Computed values

amorphous In-Zn oxide (In:Zn = 1:1), In atom (neighbours O at 2.15, 2.19, 2.20, 2.21, 2.21 and 2.29 Å; nearest metal Zn at 2.98 Å; 5.6 Å from the defect) at an O vacancy (charge +1; the missing O was bonded to 2 In and 1 Zn; nearest metals In at 2.0 Å, Zn at 2.1 Å, In at 2.3 Å, In at 3.1 Å and Zn at 3.8 Å) by r2SCAN meta-GGA (remark: a learned potential made the glass; it may ionize in a larger cell; this form is never the stable one in HSE06) → site-projected s spin magnetisation (PAW sphere) 0.002 electrons, spin-up minus spin-down p occupancy of the atom's PAW sphere 0.001 electrons, local d spin magnetization in the PAW sphere 0.001 electrons
amorphous ternary oxide containing gallium and zinc in a mole ratio of 1 to 1, Ga atom (neighbours O at 1.86, 1.88, 2.01 and 2.14 Å; H at 1.59 Å; nearest metal Ga at 2.86 Å; 1.59 Å from the defect) at an O vacancy holding one H (charge 0; as H on metal; the missing O was bonded to 2 Ga and 1 Zn; nearest metals Ga at 1.9 Å, Ga at 1.9 Å, Zn at 2.0 Å, Ga at 3.6 Å and Ga at 3.6 Å) by r2SCAN meta-GGA (remark: a learned potential made the glass; it may ionize in a larger cell; this form is never the stable one in HSE06) → site-projected s spin magnetisation (PAW sphere) 0.028 electrons, spin-up minus spin-down p occupancy of the atom's PAW sphere 0.024 electrons, local d spin magnetization in the PAW sphere 0.003 electrons
amorphous In-Ga-Zn oxide (In:Ga:Zn = 1:1:2), Zn atom (neighbours O at 1.94, 1.97, 2.00, 2.23 and 2.45 Å; nearest metal Zn at 2.82 Å; 5.32 Å from the defect) at an O vacancy holding one H (charge 0; as H on metal; the missing O was bonded to 1 In, 1 Ga and 2 Zn; nearest metals Ga at 1.8 Å, Zn at 2.3 Å, In at 2.5 Å, Zn at 2.5 Å and Ga at 3.4 Å) by LAK on r2SCAN geometries (remark: a learned potential made the glass; this form is never the stable one in HSE06) → site-projected s spin magnetisation (PAW sphere) 0.002 electrons, spin-up minus spin-down p occupancy of the atom's PAW sphere 0.003 electrons, local d spin magnetization in the PAW sphere 0.003 electrons
a-InGaZnO (In:Ga:Zn = 3:1:1), O atom (neighbours In at 2.05 Å (which has 5 O), In at 2.11 Å (4 O), In at 2.13 Å (5 O); 3.69 Å from the defect) at an O vacancy holding one H (charge 0; as H on metal; the missing O was bonded to 3 In; nearest metals In at 1.9 Å, In at 2.1 Å, In at 2.5 Å, Zn at 2.6 Å and In at 3.6 Å) by LAK on r2SCAN geometries (remark: a learned potential made the glass; this form is never the stable one in HSE06) → site-projected s spin magnetisation (PAW sphere) 0.003 electrons, spin-up minus spin-down p occupancy of the atom's PAW sphere 0.050 electrons
amorphous ternary oxide containing indium and gallium in a mole ratio of 1 to 2, In atom (neighbours O at 2.11, 2.12, 2.16, 2.22 and 2.29 Å; nearest metal In at 3.28 Å; 5.09 Å from the defect) at an O vacancy (charge +1; the missing O was bonded to 2 In and 1 Ga; nearest metals Ga at 1.9 Å, In at 2.7 Å, Ga at 3.0 Å, Ga at 3.2 Å and In at 3.2 Å) by HSE06 on r2SCAN geometries (remark: a learned potential made the glass; it may ionize in a larger cell; this form is never the stable one in HSE06) → site-projected s spin magnetisation (PAW sphere) 0.006 electrons, spin-up minus spin-down p occupancy of the atom's PAW sphere 0.001 electrons, local d spin magnetization in the PAW sphere 0.000 electrons
amorphous In-Ga-Zn oxide (In:Ga:Zn = 1:3:6), Zn atom (neighbours O at 2.00, 2.01 and 2.03 Å; nearest metal Zn at 2.83 Å; 2.19 Å from the defect) at an O vacancy holding one H (charge 0; as H on metal; the missing O was bonded to 1 Ga and 3 Zn; nearest metals Zn at 1.8 Å, Ga at 1.9 Å, Zn at 2.2 Å, Zn at 2.7 Å and Zn at 3.5 Å) by r2SCAN meta-GGA (remark: a learned potential made the glass; it may ionize in a larger cell; this form is never the stable one in HSE06) → site-projected s spin magnetisation (PAW sphere) 0.030 electrons, spin-up minus spin-down p occupancy of the atom's PAW sphere 0.020 electrons, local d spin magnetization in the PAW sphere 0.007 electrons
low-density a-InGaZnO4 (ρ = 5.53 g/cm³), In atom (neighbours O at 2.04, 2.06, 2.11, 2.23 and 2.29 Å; nearest metal In at 3.19 Å; 2.81 Å from the defect) at interstitial H (charge 0; as H on metal; nearest metals In at 2.1 Å, In at 2.7 Å, In at 2.8 Å, Zn at 3.0 Å and In at 3.4 Å) by LAK on r2SCAN geometries (remark: a learned potential made the glass; this form is never the stable one in HSE06) → site-projected s spin magnetisation (PAW sphere) -0.002 electrons, spin-up minus spin-down p occupancy of the atom's PAW sphere -0.002 electrons, local d spin magnetization in the PAW sphere 0.002 electrons
amorphous In-Ga-Zn oxide (In:Ga:Zn = 1:2:1), Zn atom (neighbours O at 1.91, 1.91 and 1.92 Å; nearest metal Zn at 3.08 Å; 2.05 Å from the defect) at an O vacancy (charge +1; the missing O was bonded to 2 In, 1 Ga and 1 Zn; nearest metals Zn at 2.1 Å, In at 2.2 Å, In at 2.3 Å, Ga at 2.5 Å and In at 3.3 Å) by LAK on r2SCAN geometries (remark: a learned potential made the glass; this form is never the stable one in HSE06) → site-projected s spin magnetisation (PAW sphere) 0.028 electrons, spin-up minus spin-down p occupancy of the atom's PAW sphere 0.035 electrons, local d spin magnetization in the PAW sphere 0.011 electrons
amorphous In-Ga oxide (In:Ga = 1:1), H atom (neighbours Ga at 1.64 Å (which has 4 O), In at 2.14 Å (5 O); nearest O at 2.49 and 2.56 Å) at an O vacancy holding one H (charge 0; as H on metal; the missing O was bonded to 1 In and 2 Ga; nearest metals In at 1.6 Å, Ga at 2.0 Å, Ga at 2.7 Å, Ga at 3.5 Å and In at 3.7 Å) by r2SCAN meta-GGA (remark: a learned potential made the glass; this form is never the stable one in HSE06) → site-projected s spin magnetisation (PAW sphere) 0.004 electrons
amorphous ternary oxide containing indium and zinc in a mole ratio of 1 to 2, In atom (neighbours O at 2.05, 2.08, 2.10, 2.18 and 2.63 Å; nearest metal Zn at 2.89 Å; 2.15 Å from the defect) at an O vacancy (charge +1; the missing O was bonded to 2 In and 1 Zn; nearest metals Zn at 1.7 Å, In at 2.1 Å, In at 2.1 Å, Zn at 2.9 Å and Zn at 3.2 Å) by LAK on r2SCAN geometries (remark: a learned potential made the glass; this form is never the stable one in HSE06) → site-projected s spin magnetisation (PAW sphere) 0.002 electrons, spin-up minus spin-down p occupancy of the atom's PAW sphere 0.010 electrons, local d spin magnetization in the PAW sphere 0.013 electrons
amorphous Ga2O3, O atom (neighbours Ga at 1.84 Å (which has 4 O), Ga at 1.90 Å (5 O), Ga at 1.94 Å (3 O); 2.7 Å from the defect) at an O vacancy (charge +1; the missing O was bonded to 3 Ga; nearest metals Ga at 1.9 Å, Ga at 2.2 Å, Ga at 2.6 Å, Ga at 2.7 Å and Ga at 2.9 Å) by HSE06 on r2SCAN geometries (remark: a learned potential made the glass; this form is never the stable one in HSE06) → site-projected s spin magnetisation (PAW sphere) 0.014 electrons, spin-up minus spin-down p occupancy of the atom's PAW sphere 0.046 electrons
amorphous Ga-Zn oxide (Ga:Zn = 1:2), O atom (neighbours Ga at 1.82 Å (which has 3 O), Zn at 1.96 Å (5 O), Zn at 2.04 Å (4 O); 3.03 Å from the defect) at an O vacancy (charge +1; the missing O was bonded to 1 Ga and 2 Zn; nearest metals Zn at 1.4 Å, Ga at 1.8 Å, Zn at 3.0 Å, Zn at 3.3 Å and Ga at 3.4 Å) by HSE06 on r2SCAN geometries (remark: a learned potential made the glass; this form is never the stable one in HSE06) → site-projected s spin magnetisation (PAW sphere) 0.005 electrons, spin-up minus spin-down p occupancy of the atom's PAW sphere 0.056 electrons
a-InGaZnO (In:Ga:Zn = 4:2:3), Zn atom (neighbours O at 1.92, 1.96, 1.99 and 2.02 Å; nearest metal Ga at 3.07 Å; 2.33 Å from the defect) at an O vacancy (charge +1; the missing O was bonded to 1 In, 1 Ga and 1 Zn; nearest metals Ga at 1.9 Å, Zn at 2.3 Å, In at 2.6 Å, Zn at 3.0 Å and In at 3.5 Å) by LAK on r2SCAN geometries (remark: a learned potential made the glass; it may ionize in a larger cell; this form is never the stable one in HSE06) → site-projected s spin magnetisation (PAW sphere) -0.002 electrons, spin-up minus spin-down p occupancy of the atom's PAW sphere 0.002 electrons, local d spin magnetization in the PAW sphere 0.011 electrons
amorphous ternary oxide containing indium and zinc in a mole ratio of 1 to 3, H atom (neighbours Zn at 1.63 Å (which has 3 O), Zn at 1.70 Å (3 O); nearest O at 2.42 and 2.44 Å) at interstitial H (charge 0; as H on metal; nearest metals Zn at 1.6 Å, Zn at 1.7 Å, Zn at 2.8 Å, In at 2.9 Å and Zn at 3.4 Å) by LAK on r2SCAN geometries (remark: a learned potential made the glass; the structure isn't a minimum in HSE06; this form is never the stable one in HSE06) → site-projected s spin magnetisation (PAW sphere) 0.076 electrons
amorphous Ga-Zn oxide (Ga:Zn = 1:5), Zn atom (neighbours O at 1.89, 2.00, 2.01 and 2.05 Å; nearest metal Zn at 2.82 Å; 2.89 Å from the defect) at interstitial H (charge 0; as H on metal; nearest metals Zn at 1.8 Å, Zn at 1.8 Å, Zn at 2.7 Å, Zn at 2.9 Å and Zn at 2.9 Å) by HSE06 on r2SCAN geometries (remark: a learned potential made the glass; this form is never the stable one in HSE06) → site-projected s spin magnetisation (PAW sphere) -0.001 electrons, spin-up minus spin-down p occupancy of the atom's PAW sphere -0.001 electrons, local d spin magnetization in the PAW sphere 0.001 electrons
a-InGaZnO (In:Ga:Zn = 1:4:1), O atom (neighbours Ga at 1.82 Å (which has 3 O), Zn at 1.88 Å (4 O), Zn at 1.94 Å (4 O); 2.67 Å from the defect) at an O vacancy (charge +1; the missing O was bonded to 3 Ga; nearest metals Ga at 1.8 Å, Ga at 2.0 Å, Ga at 2.2 Å, Zn at 2.9 Å and Ga at 2.9 Å) by LAK on r2SCAN geometries (remark: a learned potential made the glass; it may ionize in a larger cell; this form is never the stable one in HSE06) → site-projected s spin magnetisation (PAW sphere) 0.007 electrons, spin-up minus spin-down p occupancy of the atom's PAW sphere 0.079 electrons
amorphous ternary oxide containing indium and gallium in a mole ratio of 1 to 5, O atom (neighbours Ga at 1.83 Å (which has 4 O), Ga at 1.90 Å (4 O), In at 2.16 Å (5 O); 2.46 Å from the defect) at an O vacancy (charge +1; the missing O was bonded to 1 In and 2 Ga; nearest metals Ga at 2.1 Å, In at 2.1 Å, Ga at 2.6 Å, Ga at 2.9 Å and Ga at 3.4 Å) by r2SCAN meta-GGA (remark: a learned potential made the glass; it may ionize in a larger cell; this form is never the stable one in HSE06) → site-projected s spin magnetisation (PAW sphere) 0.016 electrons, spin-up minus spin-down p occupancy of the atom's PAW sphere 0.038 electrons
amorphous In-Ga-Zn oxide (In:Ga:Zn = 5:1:3), In atom (neighbours O at 2.05, 2.16, 2.18, 2.29 and 2.38 Å; nearest metal Zn at 3.13 Å; 2.13 Å from the defect) at an O vacancy (charge +1; the missing O was bonded to 4 In; nearest metals In at 1.9 Å, In at 2.1 Å, In at 2.1 Å, In at 2.5 Å and Zn at 3.2 Å) by LAK on r2SCAN geometries (remark: a learned potential made the glass; the structure isn't a minimum in HSE06; it may ionize in a larger cell; this form is never the stable one in HSE06) → site-projected s spin magnetisation (PAW sphere) 0.032 electrons, spin-up minus spin-down p occupancy of the atom's PAW sphere 0.020 electrons, local d spin magnetization in the PAW sphere 0.006 electrons
a-InGaZnO (In:Ga:Zn = 5:1:6), In atom (neighbours O at 2.08, 2.13, 2.15, 2.15, 2.26 and 2.37 Å; nearest metal Zn at 3.03 Å; 3.13 Å from the defect) at interstitial H (charge 0; as H on metal; nearest metals Zn at 1.7 Å, In at 2.5 Å, Zn at 3.1 Å, In at 3.1 Å and In at 3.3 Å) by r2SCAN meta-GGA (remark: a learned potential made the glass; the structure isn't a minimum in HSE06; this form is never the stable one in HSE06) → site-projected s spin magnetisation (PAW sphere) -0.002 electrons, spin-up minus spin-down p occupancy of the atom's PAW sphere -0.002 electrons, local d spin magnetization in the PAW sphere 0.000 electrons
a-InGaZnO (In:Ga:Zn = 3:1:2), In atom (neighbours O at 2.13, 2.13, 2.20, 2.24, 2.25 and 2.26 Å; nearest metal Zn at 2.92 Å; 3.12 Å from the defect) at interstitial H (charge 0; as H on metal; nearest metals In at 2.4 Å, Zn at 2.7 Å, Zn at 2.8 Å, Zn at 3.0 Å and In at 3.1 Å) by LAK on r2SCAN geometries (remark: a learned potential made the glass; the structure isn't a minimum in HSE06; this form is never the stable one in HSE06) → site-projected s spin magnetisation (PAW sphere) -0.001 electrons, spin-up minus spin-down p occupancy of the atom's PAW sphere -0.002 electrons, local d spin magnetization in the PAW sphere 0.000 electrons
amorphous In-Ga-Zn oxide (In:Ga:Zn = 2:1:2), O atom (neighbours Ga at 1.87 Å (which has 3 O), Zn at 2.06 Å (4 O), In at 2.17 Å (5 O), Zn at 2.24 Å (4 O); 3.23 Å from the defect) at an O vacancy (charge +1; the missing O was bonded to 2 Ga and 1 Zn; nearest metals Ga at 1.6 Å, Zn at 2.2 Å, Ga at 2.7 Å, Zn at 2.9 Å and Ga at 3.4 Å) by HSE06 on r2SCAN geometries (remark: a learned potential made the glass; this form is never the stable one in HSE06) → site-projected s spin magnetisation (PAW sphere) 0.004 electrons, spin-up minus spin-down p occupancy of the atom's PAW sphere 0.048 electrons
amorphous In-Ga-Zn oxide (In:Ga:Zn = 1:3:2), O atom (neighbours Ga at 1.80 Å (which has 3 O), Zn at 1.92 Å (4 O), Ga at 1.95 Å (5 O); 2.48 Å from the defect) at an O vacancy (charge +1; the missing O was bonded to 2 In, 1 Ga and 1 Zn; nearest metals In at 1.7 Å, Ga at 1.8 Å, Zn at 2.6 Å, In at 2.6 Å and Ga at 3.7 Å) by HSE06 on r2SCAN geometries (remark: a learned potential made the glass; this form is never the stable one in HSE06) → site-projected s spin magnetisation (PAW sphere) 0.003 electrons, spin-up minus spin-down p occupancy of the atom's PAW sphere 0.062 electrons
a-InGaZnO (In:Ga:Zn = 4:1:1), In atom (neighbours O at 2.04, 2.05, 2.05 and 2.09 Å; nearest metal Zn at 3.24 Å; 4.51 Å from the defect) at an O vacancy (charge +1; the missing O was bonded to 1 In, 1 Ga and 2 Zn; nearest metals Ga at 1.7 Å, Zn at 2.3 Å, In at 2.4 Å, Zn at 2.5 Å and Zn at 3.3 Å) by r2SCAN meta-GGA (remark: a learned potential made the glass; it may ionize in a larger cell; this form is never the stable one in HSE06) → site-projected s spin magnetisation (PAW sphere) 0.002 electrons, spin-up minus spin-down p occupancy of the atom's PAW sphere 0.001 electrons, local d spin magnetization in the PAW sphere 0.000 electrons
a-InGaZnO (In:Ga:Zn = 2:3:1), Ga atom (neighbours O at 1.83, 1.83, 1.84 and 1.86 Å; nearest metal Ga at 2.84 Å; 4.58 Å from the defect) at an O vacancy (charge +1; the missing O was bonded to 1 In and 2 Ga; nearest metals Ga at 1.8 Å, In at 1.9 Å, Ga at 2.8 Å, Ga at 3.2 Å and Ga at 3.6 Å) by LAK on r2SCAN geometries (remark: a learned potential made the glass; this form is never the stable one in HSE06) → site-projected s spin magnetisation (PAW sphere) 0.002 electrons, spin-up minus spin-down p occupancy of the atom's PAW sphere 0.002 electrons, local d spin magnetization in the PAW sphere 0.001 electrons